Mg3ZnO4 (C2/m), neutral Mg vacancy (site 3 of 3), 32-atom cell
functional: r²SCAN
remark: doubtful
M_tot per cell: 0.000 μ_B

CaV2O5 (P2_1/m, monoclinic), Ag-on-vanadium substitution, 1-in-8 replacement
functional: GGA-PBEsol
M_tot per cell: 2 μ_B
highest spin magnetic moment among all atomic sites: 0.647 μ_B